With PBE0-D3(BJ)//ωB97X-D3(BJ), we obtain for the gas-phase dissociative electron attachment e⁻ + IrI3 → IrI2 + I⁻ (remark: not checked against measurements; a ground state's spin is unsure) a thermodynamic threshold energy at 0 K of -1.50 eV.
With r2SCAN-D4//ωB97X-D3(BJ), we obtain for the gas-phase dissociative electron attachment e⁻ + ZrCp(NH2) → Zr(NH2) + Cp⁻ (remark: not checked against measurements; a ground state's spin is unsure) a thermodynamic threshold energy at 0 K of 2.87 eV.
Calculations on the gas-phase ion-pair dissociation e⁻ + MoSF → MoF⁺ + S⁻ + e⁻ with CCSD(T)//ωB97X-D3(BJ) (remark: not checked against measurements; some of this molecule's thresholds have a large triples correction) yield a thermodynamic threshold energy at 0 K of 10.65 eV.
With PBE0-D3(BJ)//ωB97X-D3(BJ), we obtain for the F⁻ + CF3CFC(O)CF(CF3)2⁺ (rearranged) ion-pair channel of gas-phase C6F12O under electron impact (parent molecule: perfluoro(2-methyl-3-pentanone)) (remark: not checked against measurements) a thermodynamic threshold energy at 0 K of 10.56 eV.